- tungsten (W) (Pm-3n, no. 223), Cu hopping between interstitial positions: PBEsol on r²SCAN geometries (remark: not checked against measurements) E_sol of Cu at the highest saddle point (μ_Cu = E_bulk) 6.40 eV
- o-HfO2 (Pca21) with 6.25 cation % Al filled layer by layer into adjacent cation planes stacked along [001] and compensating vacancies at 1.56% of the O positions, stress-free, Hf30Al2O63 cell, single domain, axis 1 the long one and 3 along the polarization as counted from fluorite: r²SCAN (remark: not checked against measurements) d33 piezoelectric coefficient -2.5 pm/V, d31 piezoelectric coefficient -7.7 pm/V, d32 piezoelectric coefficient -0.5 pm/V, d15 piezoelectric coefficient -8.1 pm/V, d24 piezoelectric coefficient 6.0 pm/V, d33,f with in-plane substrate clamping, along c -4.15 pm/V
- clean Cu(111) surface, reaction HfCp(NMe2)3 → Hf(C5H5)(NMe2)2* + NMe2* (HfCp(NMe2)3 = (cyclopentadienyl)tris(dimethylamido)hafnium) at a full inhibitor layer of methanethiol (bound by MeSH → CH3S* + ½ H2; 6.1 per nm²), less one molecule per cell,, 1.48 nm² cell: rev-vdW-DF2//r²SCAN+rVV10 (remark: not checked against measurements; the inhibitors move aside, over an unknown barrier) energy of the adsorbed products relative to the separated reactants 0.43 eV
- a free-standing (-111) film of 8 cation layers cut from monoclinic (P21/c) Hf0.5Zr0.5O2, Hf and Zr in alternate planes, in-plane lattice relaxed, with areas as cut, bare: r²SCAN+rVV10 (remark: not checked against measurements; the k-mesh can miss a band edge) electron affinity from the bulk band edge for the surface with the higher vacuum level 2.98 eV, EA (bulk band edge, lower-vacuum-level surface) 2.93 eV
- gas-phase dissociation WOF4(NHMe2) → WOF3(NHMe2) + F: B2GP-PLYP-D3(BJ)//ωB97X-D3(BJ) (remark: not checked against measurements) 0 K bond dissociation energy 5.02 eV
- Zr2Al (I4/mcm), r2SCAN structure: r²SCAN + spin-orbit coupling ρ₀λ product along a (constant mean free path approximation) 15.4 ×10⁻¹⁶ Ω m², ρ₀λ product along c (constant mean free path approximation) 9.70 ×10⁻¹⁶ Ω m², ρλ product (constant mean free path, from the direction-averaged conductivity) 12.9 ×10⁻¹⁶ Ω m²
- OSiO adsorbed on Si-terminated Mo3Si(110): rev-vdW-DF2 net atoms-in-molecules (AIM) charge of the adsorbate -1.64 e, work function change upon adsorption at one adsorbate per 1.35 nm² 0.31 eV, highest harmonic vibrational frequency of the adsorbate 809 cm-1
- parallel bilayer of GaSe-type AlTe on InSe with its upper layer shifted 5/12 of the cell's long diagonal from AbbA AbbA stacking, sites lettered from the bottom, anions in capitals, strained to a common lattice, AbbA BccB is at 1/3: r²SCAN+rVV10 (remark: not checked against measurements) total energy relative to the AbbA BccB-stacked bilayer 10.12 meV per unit cell, interlayer distance between facing atomic planes 3.424 angstrom, potential step (top vacuum minus bottom vacuum) 97.9 mV
- clean Ge(111)-2×2 with adatoms, reaction SiH4(g) → SiH3* + H* (dissociative adsorption; SiH3 goes to the Ge rest atom and H to the Ge adatom) at an adatom and the nearest rest atom (bare Ge and bare Ge), 1.66 nm² cell: r²SCAN+rVV10 (remark: not checked against measurements) adsorption energy before reaction (negative if bound) -0.25 eV, reaction energy from separated reactants to product -0.90 eV
- amorphous HfO2 on amorphous InGaZn4O7, model's 2 O atoms bonded to two Ga and one Zn in the amorphous InGaZn4O7 in a stack: PBEsol on HSE06 geometries (remark: atoms' shifts narrowly missed their lab check; one small model of the interface) mean initial-state O 1s core-level shift (CLS), referenced to the average BE inside the a-InGaZn4O7 0.02 eV, minimum initial-state O 1s core-level shift relative to the mean line inside the amorphous InGaZn4O7 0.00 eV, maximum O 1s binding-energy shift in the initial-state approximation, referenced to the mean in the amorphous InGaZn4O7 interior 0.04 eV
- titanium carbide (TiC) (Fm-3m, no. 225), Zn diffusion via vacancies, on C's site, paired with a vacancy of C: RPBE on r²SCAN geometries (remark: the same calculation in r2SCAN missed its lab check) Q at fixed vacancy concentration 2.51 eV
- Nb5Sr2O9 (P4/mmm, no. 123), r2SCAN structure: LAK specific Sharvin conductance, (001) plane 0.0705 ×10¹⁵ S/m², specific Sharvin conductance, (100) plane 0.311 ×10¹⁵ S/m², specific Sharvin conductance, (110) plane 0.287 ×10¹⁵ S/m², specific Sharvin conductance, (101) plane 0.294 ×10¹⁵ S/m², specific Sharvin conductance, (111) plane 0.281 ×10¹⁵ S/m²
- BCl* + H* → HCl* + B* on Rh(111): harmonic transition-state theory on RPBE//rev-vdW-DF2 log10(kf/s⁻¹) at 200 °C, per site at unit coverages -8.7, log10(kf/s⁻¹) at 300 °C, per site at unit coverages -4.9, log10(kf/s⁻¹) at 400 °C, per site at unit coverages -2.1, log₁₀(k_−1/s⁻¹), reverse step, per site with θ = 1 for each reacting adsorbate, T = 300 °C 10.5
- indium zinc oxide (amorphous, 1 In per 3 Zn), O atom (bonded to 1 In and 3 Zn at 2.02 to 2.17 Å) (the higher in coupling of 2 such), defect-free, quenched sample 4: r²SCAN (remark: such values missed their lab check; a learned potential made the glass) ¹⁷O quadrupole coupling constant (C_Q) 3.31 MHz, quadrupolar asymmetry 0.42
- the gas-phase ligand exchange WOCl4 + Al(CH3)3 → WO(CH3)Cl3 + Al(CH3)2Cl: PW6B95-D3(BJ)//ωB97X-D3(BJ) (remark: not checked against measurements) enthalpy change at 298 K from the separated reactants to the singlet activated complex of step 1 of 2 -50.0 kJ mol⁻¹
- gaseous MoBr4, name: molybdenum tetrabromide: ωB97M-V//ωB97X-D3(BJ) ground-state multiplicity 3
- hydrogen interstitial defect in amorphous In-Ga-Zn oxide of metal composition In:Ga:Zn = 3:1:1, charge -1, as a hydroxyl whose O is bonded to In at 2.16 Å, In at 2.27 Å, with the next O 1.94 Å from H: r²SCAN (remark: a learned potential made the glass; this method's wavenumbers just missed their lab check) harmonic O–H stretch wavenumber 3443 cm-1, oxygen–hydrogen bond length 0.980 angstrom, Bader charge of H 0.59 e
- amorphous In-Ga-Zn oxide (In:Ga:Zn = 1:2:1), In atom (bonded to 5 O; 3.58 Å from the defect) at an O vacancy holding one H (charge -1; as H on metal; the missing O was bonded to 1 In and 2 Ga; nearest metals Ga at 1.9 Å, In at 2.5 Å, Ga at 2.7 Å, In at 3.0 Å and In at 3.6 Å): r²SCAN (remark: such values missed their lab check, which had only other elements; a learned potential made the glass; metals trap two of the electrons, and in HSE06 such forms are almost never as stable as charge +1; includes a lasting rearrangement of the glass) ¹¹⁵In nuclear quadrupole coupling constant (C_Q) -271 MHz, quadrupolar asymmetry 0.59
- additional ruthenium atom in an amorphous Si-rich SiN:H matrix with 13 atomic percent hydrogen, charge +2, mean over cells' lowest sites: r²SCAN (remark: the glass is a bond-switching model) net spin magnetization 0 Bohr magnetons
- gas-phase reaction e + SiHI2 → SiHI + I⁺ + 2e: ωB97M-V//ωB97X-D3(BJ) (remark: not checked against measurements) thermochemical threshold Eth(0 K) 12.05 eV
- isolated Lu⁰–Ir⁰ atom pair, lowest electronic state found, relative to the separate atoms: scalar-relativistic MP2 (remark: not checked against measurements) two-body interaction energy at 1 Å separation 263.7 eV
- BPSG with an atomic ratio B:P:Si = 3:2:14 (modeled as Si28B6P4O75), reaction B-O + HCl → B-Cl + H-O of one molecule with one B-O bond, at one 1.35 Å bond picked as typical, with the attacked B bonded to 3 O, and the leaving O to 1 B and 1 Si at an angle of 142° to the bond, in the product: r²SCAN+rVV10 (remark: the glass is a bond-switching model) partial charge of the attacked boron from Bader analysis 2.33 e, Bader charge of the leaving oxygen -1.47 e, Bader charge on the Cl atom of the molecule -0.71 e, Bader charge on the transferred H atom 0.66 e
- Bi on S's site in free-standing monolayer 1T-HfS2: HSE (remark: such sites, shapes and spins missed their lab check) net magnetic moment from spin at q = 0 1 Bohr magnetons, shortest Bi–Hf interatomic distance at charge 0 3.04 angstrom, Bader charge of the Bi atom in charge state 0 -0.52 e, net magnetic moment from spin at q = -1 0.0 Bohr magnetons, shortest Bi–Hf interatomic distance at charge -1 2.93 angstrom, Bader charge of the Bi atom in charge state -1 -0.89 e
- Cl-covered Si(001)-2×1, neutral Al atom on Si's site, 2.36 nm² cell: RPBE//r²SCAN+rVV10 (remark: r2SCAN+rVV10 missed its lab check) ΔE_seg (L9 → L1, surface layer), <0 favourable -0.75 eV, E_seg(9→2), negative = favourable -0.03 eV, E(layer 3, between dimer rows) − E(layer 9) -0.25 eV, energy of the atom in the third layer under a dimer row relative to the ninth layer 0.07 eV, fourth-layer segregation energy between the dimer rows, referenced to the ninth layer, negative if favourable -0.16 eV, ΔE(9→4) under a dimer row, negative when favorable 0.08 eV